First-principles data

r2SCAN meta-GGA predicts that orthorhombic Mn<sub>3</sub>FeBe<sub>2</sub>B<sub>4</sub> [Amm2] has a cell volume per atom of 7.7 A^3/atom.
r²SCAN+rVV10 gives pilsenite (Bi<sub>4</sub>Te<sub>3</sub>) [R-3m] a formation enthalpy of -0.20 eV/atom.